formula & space group & functional & remark & result \\
\hline
AlInN2(010) [wurtzite (10-10)]/ZnO(0001)B heterojunction, lattice match 4 & - & r2SCAN+rVV10 with HSE06 band edges & - & valence band step from ZnO to AlInN2 -0.207 eV; conduction band step from ZnO to AlInN2 -0.214 eV \\
Ag2F(10-10) on an InGaP2(100) [zincblende (110)] substrate & - & r2SCAN+rVV10 with HSE06 band edges & this method failed a lab check: a barrier's change between two metals on one substrate & E_c − E_F at the interface 1.21 eV; E_F − E_v at the interface 0.568 eV \\
NdCd(110) deposited on InTaO4(110) & - & r2SCAN+rVV10 & this method failed a lab check: work of separation & separation work 2.80 J/m^2 \\
P63/mmc TaS2(0001) on P312 SrGeTeO6(0001) & - & r2SCAN+rVV10 & - & minimum interfacial distance 3.02 Å; interface dipole (ID) 1.63 eV \\
CuPN2(101) deposited on PbSe(100) & - & r2SCAN+rVV10 & - & separation work 1.28 J/m^2; minimum interfacial distance 2.25 Å; interface dipole (ID) 0.235 eV \\
CaMg2Bi2(0001)/BaAgSb(0001) heterojunction & - & r2SCAN+rVV10 with HSE06 band edges & - & valence band step from BaAgSb to CaMg2Bi2 0.0350 eV; conduction band step from BaAgSb to CaMg2Bi2 0.250 eV \\
vertical InOBr/In2Se3-down heterostructure of monolayers & - & r2SCAN+rVV10 & - & interface binding energy 9.98 meV/Å²; interlayer distance 3.48 Å; interfacial dipole shift -0.00167 eV \\
Pm-3m MgAu(111) on Pmn21 AgCu2PS4(010) & - & r2SCAN+rVV10 & - & minimum interfacial distance 2.40 Å; interface dipole (ID) -1.27 eV \\
Hg3SiS2F6 & P-3m1 & r2SCAN+rVV10 & - & volume per atom 17.0 Å3/atom \\
vertical MoSeTe/Mo0.25W0.75S2 heterostructure of monolayers & - & HSE06 with r2SCAN's spin-orbit shift & - & calculated band gap of Mo0.25W0.75S2 2.05 eV; calculated band gap of MoSeTe 1.59 eV \\
bilayer Au2Se3O10 & - & r2SCAN+rVV10 & this method failed a lab check: normal stiffness & normal stiffness K_n 92.9 GPa/nm \\
Pnnm PtO2(010) on Pnma CaSnO3(001), fit 4 & - & r2SCAN+rVV10 & - & separation work 2.52 J/m^2; minimum interfacial distance 2.01 Å; interface dipole (ID) 2.70 eV \\
R-3m RbNdO2(10-14) on F-43m GaAs(111)B, fit 2 & - & r2SCAN+rVV10 with HSE06 band edges & 4f levels left out & valence band step from GaAs to RbNdO2 -2.20 eV; conduction band step from GaAs to RbNdO2 1.29 eV \\
CeO2(111)/Ge2Sb2Te5(0001) heterojunction & - & r2SCAN+rVV10 with HSE06 band edges & - & valence band step from Ge2Sb2Te5 to CeO2 -2.76 eV; conduction band step from Ge2Sb2Te5 to CeO2 0.384 eV \\
Al(100) deposited on Hf3Ge(100) & - & r2SCAN+rVV10 & - & separation work 3.41 J/m^2; minimum interfacial distance 2.70 Å; contact potential 0.645 eV \\
Ta2O5(100)/ZnTe(110) heterojunction & - & r2SCAN+rVV10 with HSE06 band edges & - & valence band step from ZnTe to Ta2O5 -3.32 eV; conduction band step from ZnTe to Ta2O5 -0.670 eV \\
Co4Al5Si & C2/m & DFT-r2SCAN & - & magnetization M 0.00 μB/atom \\
monolayer ZrSe3 on Ti(0001) & - & r2SCAN+rVV10 with HSE06 band edges & the sheet didn't stay whole; this method failed a lab check: a barrier's change between two contacts, against spectra & E_c − E_F at the interface 0.0961 eV; E_F − E_v at the interface 1.13 eV \\
R-3m CuCrO2(11-20) on P63/mmc MoSe2(0001) & - & r2SCAN+rVV10 & - & separation work 0.562 J/m^2; minimum interfacial distance 2.81 Å; interface dipole (ID) -0.0402 eV \\
GaSb/In0.1875Ga0.8125As0.1875Sb0.8125, strained to GaSb (001) & - & HSE06 + SOC & - & conduction band step from GaSb to In0.1875Ga0.8125As0.1875Sb0.8125 -0.296 eV; valence band step from In0.1875Ga0.8125As0.1875Sb0.8125 to GaSb 0.0507 eV; calculated band gap of GaSb 0.589 eV; calculated band gap of In0.1875Ga0.8125As0.1875Sb0.8125 0.344 eV \\
TmAu(110) on an AlSb(110) substrate & - & r2SCAN+rVV10 with HSE06 band edges & this method failed a lab check: a barrier's change between two metals on one substrate; 4f levels left out & E_c − E_F at the interface 0.872 eV; E_F − E_v at the interface 0.682 eV \\
Au(111) deposited on CaMg2N2(0001) & - & r2SCAN+rVV10 & - & minimum interfacial distance 2.67 Å; interface dipole (ID) 2.03 eV \\
InGaO3(0001) deposited on hexagonal MoS2(0001) & - & r2SCAN+rVV10 & - & separation work 0.294 J/m^2; minimum interfacial distance 3.07 Å; interface dipole (ID) 0.647 eV \\
Ag(110) on a K2SiF6(110) substrate, lattice match 3 & - & r2SCAN+rVV10 with HSE06 band edges & this method failed a lab check: a barrier's change between two metals on one substrate & E_c − E_F at the interface 3.59 eV; E_F − E_v at the interface 6.61 eV \\